DFT results

formula; symmetry; case; theory; remark; result
Hf2CoIr2NiAl2; P-4m2; -; DFT-PBEsol; -; enthalpy of formation -0.78 eV atom⁻¹
Mo3Ru; P21/m; at 3 GPa; rev-vdW-DF2; -; density of states N(E) averaged over approximately E_F ± 0.2 eV 0.943 states/eV per atom
Al2Pd5Y; I4/mmm; -; LAK; -; density of states N(E) averaged over approximately E_F ± 0.2 eV 0.264 states/eV per atom
CrTaTi4Ge4; P3m1; -; PBEsol+DMFT; -; "largest long-lived d-shell local moment in the paramagnetic state 2.082 Bohr magnetons; largest instantaneous d-shell magnetic moment 2.774 Bohr magnetons"
W3Zr2Nb3; Immm; -; PET-MAD-S 1.6 (machine-learned potential); -; enthalpy of formation 0.07 eV atom⁻¹
AlGa2Sb3; Cm; -; DFT-r2SCAN; -; "lattice parameter a 18.92 angstrom; lattice constant b 4.355 angstrom; unit cell dimension c 8.709 angstrom; crystallographic density D_x 5.057 g/cm³; mean nearest-neighbor separation 2.660 angstrom; conventional unit-cell parameter β 103.3 °"
MoSrF6; Fm-3m; -; DFT-PBEsol; -; "density of states N(E) averaged over approximately E_F ± 0.2 eV 0.960 states/eV per atom; spin polarization near the Fermi level 100 %; VRH shear modulus G 18.57 GPa; Young's modulus (Voigt–Reuss–Hill average) 49.82 GPa; elastic modulus C11 137.1 GPa; elastic modulus C12 10.07 GPa"
ScCo2Sn; Pm-3m; -; DFT-r2SCAN; doubtful; "longitudinal sound velocity v_l (polycrystalline) 5.336 km s⁻¹; polycrystalline transverse sound velocity 3.050 km s⁻¹; Debye temperature (elastic) 407.6 K"
ScCrC2; P4/nmm; -; DFT-HSE06; -; "density of states N(E) averaged over approximately E_F ± 0.2 eV 0.371 states/eV per atom; VRH shear modulus G 105.6 GPa; Young's modulus (Voigt–Reuss–Hill average) 272.6 GPa; elastic modulus C11 321.1 GPa; elastic modulus C12 222.4 GPa; elastic modulus C13 91.86 GPa"
Co3GeO4; I-42m; -; TM; -; "density of states N(E) averaged over approximately E_F ± 0.2 eV 0.316 states/eV per atom; spin polarization near the Fermi level -83.92 %; maximum local spin moment 2.283 Bohr magnetons"
ScGaCu2O4; P-3m1; -; LDA+U; -; cell volume per atom 11.5 Å³/atom
Ga2Se3; P61; +1% biaxial strain in the (10-10) plane; DFT-PBEsol; -; "m_h* (harmonic average over directions) 0.430 m0; energy relative to the unstrained structure 0.974 meV/atom; ⟨σ_∥⟩ (tension positive) 0.777 GPa"
Cr2PdB2; Immm; -; DFT-PBEsol; "not the ground state; doubtful"; lowest optical phonon frequency at Γ (imaginary shown as negative) 150.7 cm⁻¹
barium magnesium tantalate; P-3m1; at 3 GPa; HISS; -; theoretical direct band gap 5.915 eV
Ni3Co4Ag; P3m1; -; DFT-HSE06; doubtful: the run may have ended in a false, metastable or unconverged electronic or spin state; total magnetic moment per atom 1.32 μ_B/atom
InPtCu7; Imm2; -; DFT-PBEsol; -; enthalpy of formation -0.07 eV atom⁻¹